DFT results

According to DFT (PBEsol), a substitutional Te impurity at the S site (Te$_{S}$) (next to 1 Ba and 5 Sr) in orthorhombic Sr$_{3}$BaS$_{4}$ (Cmmm) (1 in 16) has a calculated largest E$_{g}$ near the Fermi energy of 2.032 eV and a calculated energy separation between the highest filled and lowest empty states of 2.032 eV. According to hybrid DFT (HSE06), Cd substituting for Sc in YSc2Al3N6 (P-3m1) (1 in 8) (remark: doubtful: the moment doesn't fit the electron count, so bands are partly filled on this k-mesh) has a calculated largest E$_{g}$ near the Fermi energy of 1.058 eV, a calculated energy separation between the highest filled and lowest empty states of 0.000 eV, a net spin magnetization integrated over the cell of 0.500 Bohr magnetons and a largest local spin magnetic moment μ$_{spin}$ of 0.080 Bohr magnetons. At the DFT (PBEsol) level, a substitutional As impurity at the P site (As$_{P}$) (site 1 of 2) in rhombohedral Cu$_{3}$P$_{2}$O$_{8}$ (R3) (1 in 4) (remark: not the ground state) shows a calculated largest E$_{g}$ near the Fermi energy of 1.871 eV and a calculated energy separation between the highest filled and lowest empty states of 0.317 eV. At the DFT (PBEsol) level, a neutral N vacancy (site 4 of 7) in InGa2Al4N7 (R3m) (42-atom cell) shows a calculated largest E$_{g}$ near the Fermi energy of 1.016 eV and a calculated energy separation between the highest filled and lowest empty states of 0.034 eV.